Relaxed structures from a DFT study of Ga on As's site next to S on As's site in GaAs (F-43m)

They can include metastable forms, forms that only their symmetry keeps from distorting, and reference structures, such as a clean host or a free molecule. Many lattices were held, and may come from another functional. Learned potentials proposed many of the starting structures, and made any amorphous part.

A supercell with the defect (30 As, 33 Ga and 1 S atoms, net moment 1 μB), relaxed in r2SCAN:
64
Lattice="0 0 -11.3358 11.3362 0 0 0 -11.3362 0" pbc="T T T"
Ga 11.329 -11.331 -11.329
Ga 2.825 -8.513 -11.333
Ga 5.668 -5.659 -11.33
Ga 8.482 -2.824 -11.321
As 1.42 -9.916 -9.918
As 7.088 -9.922 -9.918
As 4.263 -7.103 -9.934
As 9.921 -7.085 -9.915
As 7.084 -4.253 -9.92
As 1.412 -4.246 -9.927
As 4.251 -1.415 -9.92
As 9.908 -1.406 -9.915
Ga 2.826 -11.321 -8.511
Ga 8.507 -11.327 -8.489
Ga 0.004 -8.511 -8.498
Ga 5.676 -8.501 -8.509
Ga 2.849 -5.671 -8.54
Ga 8.493 -5.656 -8.51
Ga 0.001 -2.815 -8.507
Ga 5.692 -2.831 -8.514
As 4.274 -9.919 -7.077
As 9.937 -9.921 -7.064
As 1.443 -7.069 -7.088
As 7.096 -7.102 -7.072
As 4.269 -4.263 -7.123
As 9.904 -4.237 -7.102
As 1.433 -1.4 -7.104
As 7.093 -1.418 -7.075
Ga 2.834 -8.517 -5.68
Ga 8.527 -8.497 -5.658
Ga 5.683 -5.658 -5.69
Ga -0.001 -5.635 -5.713
Ga 2.79 -2.904 -5.73
Ga 0.012 -0.02 -5.652
Ga 5.66 -0.025 -5.661
Ga 8.508 -2.828 -5.649
As 7.079 -9.913 -4.261
S 4.295 -7.127 -4.254
Ga 1.426 -4.219 -4.261
As 4.222 -1.454 -4.274
As 1.432 -9.908 -4.231
As 9.945 -7.061 -4.241
As 7.07 -4.263 -4.23
As 9.921 -1.419 -4.212
Ga 2.764 -5.605 -2.875
Ga 8.494 -11.33 -2.837
Ga 0.012 -8.485 -2.814
Ga 5.675 -8.521 -2.84
Ga 8.514 -5.659 -2.82
Ga 0.012 -2.914 -2.848
Ga 5.64 -2.836 -2.824
Ga 2.822 -0.039 -2.84
As 4.231 -9.922 -1.438
As 9.919 -9.917 -1.419
As 1.454 -7.098 -1.409
As 7.069 -7.078 -1.431
As 4.259 -4.285 -1.414
As 9.886 -4.234 -1.381
As 1.387 -1.417 -1.41
As 7.077 -1.415 -1.422
Ga 5.667 -11.333 -0.011
Ga 8.497 -8.505 -0.009
Ga 0 -5.667 -0.017
Ga 2.83 -2.834 -0.021

A supercell with the defect (30 As, 33 Ga and 1 S atoms, net moment 1 μB), relaxed in HSE06:
64
Lattice="0 0 -11.3358 11.3362 0 0 0 -11.3362 0" pbc="T T T"
Ga 11.335 -11.333 -11.331
Ga 2.829 -8.515 -11.331
Ga 5.672 -5.661 -11.329
Ga 8.48 -2.824 -11.321
As 1.421 -9.916 -9.918
As 7.088 -9.921 -9.918
As 4.264 -7.102 -9.933
As 9.922 -7.084 -9.914
As 7.084 -4.253 -9.92
As 1.412 -4.243 -9.928
As 4.252 -1.415 -9.92
As 9.909 -1.405 -9.919
Ga 2.829 -11.321 -8.51
Ga 8.508 -11.328 -8.491
Ga 0.007 -8.508 -8.498
Ga 5.675 -8.502 -8.506
Ga 2.851 -5.667 -8.542
Ga 8.492 -5.657 -8.509
Ga 0.002 -2.812 -8.509
Ga 5.693 -2.832 -8.513
As 4.273 -9.918 -7.074
As 9.938 -9.919 -7.067
As 1.449 -7.068 -7.089
As 7.095 -7.102 -7.072
As 4.271 -4.263 -7.125
As 9.901 -4.232 -7.106
As 1.431 -1.395 -7.109
As 7.092 -1.417 -7.077
Ga 2.837 -8.516 -5.675
Ga 8.529 -8.497 -5.658
Ga 5.682 -5.659 -5.689
Ga 11.32 -5.648 -5.726
Ga 2.79 -2.9 -5.737
Ga 0.011 -0.017 -5.654
Ga 5.663 -0.024 -5.659
Ga 8.505 -2.826 -5.649
As 7.079 -9.91 -4.262
S 4.299 -7.13 -4.255
Ga 1.43 -4.214 -4.253
As 4.222 -1.453 -4.278
As 1.432 -9.908 -4.23
As 9.945 -7.063 -4.239
As 7.069 -4.263 -4.231
As 9.915 -1.412 -4.215
Ga 2.771 -5.617 -2.869
Ga 8.492 -11.328 -2.835
Ga 0.013 -8.488 -2.811
Ga 5.674 -8.522 -2.838
Ga 8.51 -5.661 -2.82
Ga 11.33 -2.911 -2.843
Ga 5.638 -2.835 -2.826
Ga 2.824 -0.041 -2.84
As 4.231 -9.924 -1.439
As 9.919 -9.917 -1.417
As 1.453 -7.102 -1.404
As 7.069 -7.08 -1.43
As 4.262 -4.286 -1.412
As 9.88 -4.239 -1.379
As 1.387 -1.421 -1.414
As 7.075 -1.416 -1.424
Ga 5.668 -11.333 -0.009
Ga 8.499 -8.504 -0.005
Ga 0.002 -5.666 -0.016
Ga 2.832 -2.834 -0.021

A supercell with the defect (30 As, 33 Ga and 1 S atoms, net moment 1 μB), relaxed in PBEsol:
64
Lattice="0 0 -11.3358 11.3362 0 0 0 -11.3362 0" pbc="T T T"
Ga 11.332 -11.326 -11.322
Ga 5.667 -5.656 -11.334
Ga 8.487 -2.825 -11.314
As 1.426 -9.908 -9.919
As 7.087 -9.921 -9.917
As 4.264 -7.101 -9.938
As 9.919 -7.085 -9.916
As 7.082 -4.254 -9.92
As 1.408 -4.244 -9.929
As 4.251 -1.415 -9.918
As 9.915 -1.406 -9.908
Ga 2.826 -11.321 -8.51
Ga 8.506 -11.329 -8.489
Ga 0.004 -8.512 -8.501
Ga 5.67 -8.504 -8.508
Ga 2.846 -5.671 -8.545
Ga 8.487 -5.66 -8.509
Ga 0 -2.822 -8.498
Ga 5.693 -2.833 -8.512
As 4.272 -9.921 -7.071
As 9.94 -9.925 -7.064
As 1.438 -7.067 -7.094
As 7.09 -7.106 -7.07
As 4.262 -4.262 -7.122
As 9.903 -4.25 -7.1
As 1.437 -1.403 -7.1
As 7.095 -1.422 -7.072
Ga 2.833 -8.51 -5.678
Ga 8.527 -8.501 -5.662
Ga 5.674 -5.663 -5.686
Ga 0.013 -5.632 -5.706
Ga 2.794 -2.899 -5.72
Ga 0.014 -0.023 -5.651
Ga 5.664 -0.026 -5.661
Ga 8.512 -2.836 -5.65
As 7.081 -9.914 -4.259
S 4.289 -7.123 -4.253
Ga 1.409 -4.216 -4.27
As 4.226 -1.452 -4.268
As 1.43 -9.907 -4.229
As 9.945 -7.062 -4.247
As 7.068 -4.263 -4.23
As 9.928 -1.427 -4.209
Ga 2.763 -5.601 -2.898
Ga 8.499 -11.334 -2.838
Ga 0.007 -8.486 -2.814
Ga 5.671 -8.515 -2.847
Ga 8.515 -5.661 -2.826
Ga 0.024 -2.912 -2.837
Ga 5.644 -2.836 -2.819
Ga 2.822 -0.037 -2.838
As 4.232 -9.92 -1.439
As 9.919 -9.918 -1.417
As 1.454 -7.091 -1.42
As 7.068 -7.074 -1.434
As 4.253 -4.285 -1.42
As 9.885 -4.231 -1.382
As 1.386 -1.41 -1.403
As 7.083 -1.417 -1.418
Ga 5.668 -11.333 -0.011
Ga 2.825 -8.505 -0.005
Ga 8.494 -8.504 -0.011
Ga 0 -5.668 -0.022
Ga 2.831 -2.834 -0.022

A supercell with the defect (30 As, 33 Ga and 1 S atoms, net moment 1 μB), relaxed in RPBE:
64
Lattice="0 0 -11.3358 11.3362 0 0 0 -11.3362 0" pbc="T T T"
Ga 11.329 -11.33 -11.326
Ga 5.668 -5.659 -11.333
Ga 8.479 -2.821 -11.317
As 1.421 -9.914 -9.918
As 7.088 -9.921 -9.917
As 4.264 -7.105 -9.937
As 9.922 -7.085 -9.914
As 7.082 -4.255 -9.921
As 1.408 -4.241 -9.929
As 4.251 -1.416 -9.919
As 9.909 -1.405 -9.912
Ga 2.83 -11.317 -8.509
Ga 8.507 -11.325 -8.487
Ga 0.005 -8.51 -8.496
Ga 5.674 -8.501 -8.506
Ga 2.847 -5.669 -8.549
Ga 8.49 -5.659 -8.509
Ga 0.001 -2.814 -8.501
Ga 5.695 -2.829 -8.512
As 4.274 -9.918 -7.071
As 9.942 -9.926 -7.06
As 1.442 -7.064 -7.091
As 7.097 -7.105 -7.069
As 4.269 -4.265 -7.126
As 9.901 -4.239 -7.103
As 1.437 -1.398 -7.101
As 7.097 -1.419 -7.072
Ga 2.835 -8.507 -5.676
Ga 8.533 -8.499 -5.657
Ga 5.677 -5.663 -5.686
Ga 0.003 -5.63 -5.712
Ga 2.794 -2.904 -5.732
Ga 5.663 -0.026 -5.659
Ga 8.51 -2.831 -5.644
Ga 0.015 -0.024 -5.645
As 7.08 -9.912 -4.262
S 4.292 -7.124 -4.253
Ga 1.414 -4.216 -4.272
As 4.221 -1.456 -4.277
As 1.431 -9.905 -4.228
As 9.949 -7.06 -4.244
As 7.068 -4.262 -4.229
As 9.928 -1.426 -4.203
Ga 2.767 -5.609 -2.9
Ga 8.495 -11.33 -2.838
Ga 0.009 -8.484 -2.811
Ga 5.67 -8.519 -2.842
Ga 8.514 -5.662 -2.825
Ga 0.015 -2.923 -2.836
Ga 5.637 -2.835 -2.822
Ga 2.82 -0.044 -2.842
As 4.228 -9.926 -1.441
As 9.918 -9.917 -1.417
As 1.458 -7.092 -1.416
As 7.069 -7.078 -1.433
As 4.253 -4.29 -1.421
As 9.881 -4.235 -1.377
As 1.384 -1.418 -1.408
As 7.076 -1.414 -1.423
Ga 5.666 -11.331 -0.01
Ga 2.825 -8.513 -0.002
Ga 8.496 -8.503 -0.009
Ga 0.002 -5.668 -0.02
Ga 2.833 -2.835 -0.024
